At the HSE06 level, orthorhombic NbLi₃O₄ in Pmmn shows a clamped-ion dielectric permittivity ε(∞) of 3.27, a lowest optical phonon frequency ω_opt(Γ) of 42 cm-1, a highest zone-centre phonon wavenumber with the longitudinal-optical (LO) correction of 885 cm-1 and a mean infrared-active phonon frequency of 43 cm-1.